TiPt2, film with its surfaces parallel to the (010) planes, approximately 8 Å thick, with Ni on the outermost Pt sites / r²SCAN (remark: doubtful) / work function Φ 4.03 eV
BaNiSi (001) (Cmce), 11.3 Å thick / r²SCAN+rVV10 / calculated electronic band gap 0.00 eV
Ra2TlTaO6 (110) (Fm-3m), 9.0 Å thick / PBEsol (remark: doubtful: the cell isn't fully relaxed) / E_surf 1.08 J m⁻²
ScPd5Te (P4/mmm), substitutional P impurity at the Te site, 1 of 4 replaced / r²SCAN / substitution energy E_sub -0.48 eV
Mg2Ag5Cu (Pbam), neutral Ag-on-Mg antisite, 32-atom cell / HSE06 / density of states within about 0.4 eV of the Fermi energy 0.236 states/eV per atom
rock-salt AgCl (001) (Fm-3m), 10.9 Å thick / TPSS / ionization potential 5.49 eV [measured: AgCl (Fm-3m): ionisation energy 7.55 eV (UPS)]
Mo2RhPt (P4/mmm), neutral antisite Pt on the Mo sublattice, 32-site supercell, all Δμ = 0 relative to the elemental phases / HSE06 (remark: doubtful: it includes the strain energy of another functional's geometry) / defect formation enthalpy ΔH_f 0.23 eV
In3GaSb3As (Pm) / PBEsol / atomic volume 33.2 Å3/atom
Sr3Al2Ge4 (C2/m) / r²SCAN / atomic volume 24.6 Å3/atom
Fe2CoGe (F-43m), Be substituting for Co, 1 in 8 / PBEsol / substitution energy E_sub 0.68 eV
CdZnSeTe (P1), neutral Zn monovacancy (site 1 of 4), 32-site supercell, all Δμ = 0 relative to the elemental phases / r²SCAN / defect formation enthalpy ΔH_f 2.65 eV
VMo2 (I4/mmm), (001) surface, 13.8 Å film / MVS / density of states within about 0.2 eV of the Fermi energy 1.089 states/eV per atom